| Compound | System | Method | Remark | Chemical shift of the O K absorption edge onset vs. the same atom with the defect absent [eV] | E_centroid(with defect) − E_centroid(without defect) for the same atom's O K-edge absorption [eV] |
|---|---|---|---|---|---|
| amorphous InGaZnO4 | O atom (of a hydroxyl; neighbours In at 2.21 Å (which has 6 O), In at 2.22 Å (6 O), Ga at 2.23 Å (5 O); H at 0.965 Å; 0.96 Å from the defect) at interstitial H (charge +1; as a hydroxyl; nearest metals Ga at 2.6 Å, In at 2.7 Å, In at 2.7 Å, Ga at 3.0 Å and Zn at 3.4 Å) | LAK with a full core hole on r²SCAN geometries | such values missed their lab check; a learned potential made the glass; includes a lasting rearrangement of the glass | 1.73 | 0.84 |